Computed values

Compound, Symmetry, Method, Formation energy per atom [eV/atom]
TaZnCN, P63mc, r2SCAN+rVV10, -0.4
CaCoO2, R-3m, r2SCAN+U, -2.2